| Formula | System | Theory | Remark | Change in standard Gibbs free energy at 25 °C [kJ mol⁻¹] |
|---|---|---|---|---|
| aqueous conversion of [La(NH2OH)(H2O)7]³⁺ (dodecahedral, singlet, ligand bound by 1 O on N, protonated at amine N) to [La(NH2OH)(H2O)7]³⁺ (square antiprismatic, singlet, ligand bound by 1 amine N, protonated at O on N) | ligand, in any protonation state: hydroxylamine | ωB97M-V/SMD//B3LYP-D4 with no outer waters | not checked against measurements | 9.3 |
| aqueous conversion of [Zr(C2O4)2(H2O)4] (square antiprismatic, singlet, ligand bound by 4 carboxyl O) to [Zr(C2O4)2(H2O)3] (capped octahedral, singlet, ligand bound by 4 carboxyl O) | balanced by liquid water; ligand, in any protonation state: oxalate | r²SCAN-D4/SMD//B3LYP-D4 with no outer waters | not checked against measurements | 11.1 |
| the aqueous conversion of C10H15N2O8⁻ (singlet, protonated at amine N ×2 and carboxyl O) to C10H15N2O8⁻ (singlet, closed by a hydrogen bond from an acidic OH to another of its oxygens, protonated at amine N ×2 and carboxyl O) | ligand, in any protonation state: ethylenediaminetetraacetate | PBE0-D3(BJ)/SMD//B3LYP-D4 with no outer waters | not checked against measurements | -5.9 |
| process [SnF(OH)₃(H₂O)₂](aq) → [SnF(OH)₃(H₂O)](aq) (octahedral singlet to trigonal bipyramidal singlet) | equation balanced using liquid H2O | PBE0-D3(BJ)/SMD//B3LYP-D4 with no outer waters | not checked against measurements | 8.3 |